Calculated properties

1. Ga$_{2}$SSe$_{2}$ [I4$_{1}$md], neutral S$_{i}$, relative to the pure elements, supercell of 50 atoms: DFT (r2SCAN) defect formation energy 0.37 eV
2. TiCoNi$_{2}$ [P4/mmm]: DFT (PBEsol) mean density of states in a window of roughly ±0.4 eV centred on E$_{F}$ 0.806 states/eV per atom, electron spin polarization in an energy window around E$_{F}$ -36.20 %, maximum local spin moment 0.535 Bohr magnetons